First-principles data

Crystal, Symmetry, System, Functional, Remark, Result
one O₂ molecule on free-standing graphene with a V2 defect whose 4 edge carbons are exchanged for O, -, -, transition-state theory on RPBE-D3(0) on r2SCAN+rVV10 geometries, "not checked against measurements; rough, by a factor of ten or more; no tunnelling", common logarithm of the passage rate in s⁻¹ through one opening from gas at 1 bar and 25 °C -66.4; common logarithm of the passage rate in s⁻¹ through one opening from gas at 1 bar and 400 °C -27.1
hydroxylated (101) face of α-cristobalite SiO₂ with 4.9 OH nm⁻² present as single silanols, -, "band of the bend of OH bonded to Si (one mode per cell) at the reacting site before the step Mg-O-H* + Hf(NMe2)4 → Mg-O-Hf(NMe2)3* + HNMe2 (earlier: MgCp2 binds at O-H and loses Cp as CpH, then H2O replaces the grafted group's Cp with OH, releasing CpH), 1.6 nm² surface cell", rev-vdW-DF2, "not checked against measurements; other bonds also changed, which the equation doesn't show", out-of-plane IR intensity per cell 54 km/mol
sapphire (alumina), -, "Au_Al center, charge +1, spin 1/2, about C1 symmetry, nucleus: O with 3 Al at 1.90 to 2.08 Å and 1 Au at 2.01 Å, 2.01 Å from the atom with the most spin", DD-PBE0 on HSE06 geometries, -, Fermi contact hyperfine coupling a_iso of ¹⁷O -13.6 MHz; A_dip(¹⁷O) (A∥ = A_iso + 2A_dip) -6.24 MHz; ¹⁷O quadrupolar coupling constant CQ -6.88 MHz; Voronoi spin population of the atom 0.029 electrons
bare Ni(111), -, "ordered monolayer of the thiol C18H38S (R-SH → RS* + ½ H2, R = octadecyl), 5.5 molecules per nm², 2 per cell", optB88-vdW on rev-vdW-DF2 geometries, this kind of calculation missed its lab check; such changes were mostly too negative; noisy by about 0.05 eV, work function change upon coating -1.81 eV
monoclinic HfO2, P21/c, "Zr on Hf's site next to a vacancy of O, charge -1, spin 1/2, on the O site with 4 Hf at a mean 2.20 Å, about C1 symmetry, nucleus: Hf with 6 O at 2.08 to 2.21 Å, 3.27 Å from the atom with the most spin", DD-PBE0 on HSE06 geometries, "hardly checked against measurements for such a metal; the orbital term is left out, and may be large; the isotropic part lacks core polarization", isotropic hyperfine coupling constant of ¹⁷⁷Hf -18.1 MHz; axial part (A∥ − A_iso)/2 of the ¹⁷⁷Hf hyperfine tensor 5.56 MHz
neutral Si–Ge bond hydrolysis in SiF₃–Ge(SiH₃)₃ (SiGe cluster model) in water, -, "model with 3 extra explicit waters, reacting associatively in pure water", LC-ωPBE-D3(BJ)/SMD//B3LYP-D4, this method missed its lab check; the change with temperature is unreliable; ωB97M-V's barriers for Ge and SiGe are far above those from measured etch rates, lg(k/s⁻¹) per bond from Eyring theory in pure H2O at 80 °C 0.9; lg(k/s⁻¹) per bond from Eyring theory in pure H2O at 160 °C 1.6
amorphous InGaZnO_x (In/Ga/Zn molar ratio 3/1/2), -, "H atom (of a hydroxyl; nearest O at 0.965 and 2.83 Å; its O has Zn at 2.14 Å (which has 4 O), In at 2.22 Å (6 O), Zn at 2.23 Å (5 O)) at interstitial H (charge -1; as a hydroxyl; nearest metals Ga at 2.6 Å, In at 2.7 Å, In at 2.7 Å, Zn at 2.8 Å and Zn at 2.8 Å)", HSE06 on r2SCAN geometries, "such values missed their lab check, which had only other elements; a learned potential made the glass; metals trap two of the electrons, and in HSE06 such forms are almost never as stable as charge +1; includes a lasting rearrangement of the glass", quadrupolar coupling C_Q(²H) 0.302 MHz; asymmetry parameter η of the electric field gradient tensor 0.02
amorphous InGaZnO_x (In/Ga/Zn molar ratio 1/1/2), -, "In atom (bonded to 6 O; 3.85 Å from the defect) at an O vacancy with one H 2.1 Å away (charge -1; as H on metal; the missing O was bonded to 2 Ga and 1 Zn; the metals nearest to the vacant site are Ga at 1.4 Å, Ga at 1.4 Å, Zn at 2.1 Å, In at 3.1 Å and Zn at 3.1 Å)", LAK on r2SCAN geometries, "such values missed their lab check, which had only other elements; a learned potential made the glass; metals trap two of the electrons, and in HSE06 such forms are almost never as stable as charge +1", QCC C_Q for In-115 308 MHz
O₃/β-Si₃N₄(101̄0) adsorption system with site densities of 4.5 per nm² for NH₂ and 4.5 per nm² for NH, -, "coverage 0.76 × 10¹⁴ cm⁻², molecular state", r2SCAN+rVV10, "the gap nearly closes, so it's sensitive to the cell and method; at best metastable, as a reacted form is lower in r2SCAN+rVV10", "adsorption-induced deformation energy of the surface 0.31 eV; deformation energy of the adsorbate 0.17 eV; interaction energy between the distorted adsorbate and distorted surface -1.23 eV; E_ads,nl (nonlocal dispersion part of the adsorption energy) -0.17 eV; ZPE change on adsorption 0.00 eV; top harmonic vibrational wavenumber of the adsorbate 1032 cm⁻¹"
diffusion of the pair of substitutional S and a vacancy on Al sites along the coincidence interface of Al-terminated θ-CuAl2(001) with TiN(001), -, "coincidence-site match of 1:4 surface cells, θ = 0°, TiN strain 0.3%, 0.3%", RPBE, the same calculation in r2SCAN missed its lab check; an idealized interface, "migration energy along [010] 0.87 eV; migration energy along [1̄00] 0.87 eV; lowest-direction migration energy relative to bulk 0.07 eV; migration barrier in the easiest direction minus the bulk's, plus the segregation energy -0.58 eV"
single Hf adatom at an A step (with a square microfacet) of Ru(0001), -, -, transition-state theory on PBEsol, the same calculation in r2SCAN+rVV10 missed its lab check on barriers, rate constant k(25 °C) per path for terrace hops 6.3e+06 s⁻¹; rate constant k(100 °C) per path for terrace hops 7.8e+07 s⁻¹; rate constant k(250 °C) per path for terrace hops 1.4e+09 s⁻¹; rate constant k(400 °C) per path for terrace hops 6.8e+09 s⁻¹
amorphous In-Ga-Zn oxide (In:Ga:Zn = 4:2:3), -, "Zn atom (neighbours O at 1.92, 2.00 and 2.06 Å; H at 1.64 Å; nearest metal Zn at 2.98 Å; 1.64 Å from the defect) at an O vacancy holding one H (charge -1; as H on metal; the missing O was bonded to 2 In and 2 Zn; nearest metals In at 1.7 Å, In at 2.1 Å, Zn at 2.3 Å, Zn at 2.3 Å and In at 3.2 Å)", r2SCAN meta-GGA, "such values missed their lab check; a learned potential made the glass; metals trap two of the electrons, and in HSE06 such forms are almost never as stable as charge +1", QCC C_Q for Zn-67 14.0 MHz; asymmetry parameter η of the electric field gradient tensor 0.05
amorphous ternary oxide containing indium and zinc in a mole ratio of 5 to 1, -, "In atom (bonded to 6 O at 2.07 to 2.40 Å), sample 5, generated by quenching, no defect introduced", r2SCAN meta-GGA, "such values missed their lab check, which had only other elements; a learned potential made the glass", QCC C_Q for In-115 -315 MHz; asymmetry parameter η of the electric field gradient tensor 0.05
gas-phase oxidative addition of PH₃ to W(CO)₅ to form WH(PH₂)(CO)₅, -, -, PW6B95-D3(BJ)//ωB97X-D3(BJ), "the same calculation in ωB97M-V missed its lab check on transition metals' reaction enthalpies; a species has a lower, rearranged form", enthalpy change of the reaction at 298 K -37.3 kJ mol⁻¹
the reaction 6 AlH3(N(CH3)3)(g) + 1/3 Ru3(CO)12(g) → RuAl6(s) + 6 N(CH3)3(g) + 4 CO(g) + 9 H2(g), -, -, ωB97M-V with measured sublimation enthalpies and rev-vdW-DF2's formation energy of the solid, this method missed its lab check, reaction enthalpy at 298 K 0.25 eV
amorphous ternary oxide containing indium and zinc in a mole ratio of 2 to 1, -, "O atom (neighbours In at 2.03 Å (which has 4 O), In at 2.05 Å (4 O), In at 2.17 Å (6 O); 2.59 Å from the defect) at an O vacancy (charge +2; the missing O was bonded to 4 In; nearest metals In at 2.4 Å, In at 2.5 Å, In at 2.5 Å, In at 2.7 Å and Zn at 3.5 Å), spectral broadening 1 eV, measured ZnO peak used as the energy calibration standard", LAK with a full core hole on r2SCAN geometries, not checked against measurements; a learned potential made the glass, cross section at the 1st of 4 maxima in the O K-edge NEXAFS spectrum 0.69 Mb; O K-edge absorption cross section at the 2nd of 4 peaks 0.90 Mb; O K-edge XANES intensity at the top of peak 3 of 4 (as a cross section) 0.53 Mb; oxygen K-edge X-ray absorption cross section at peak 4 of 4 0.40 Mb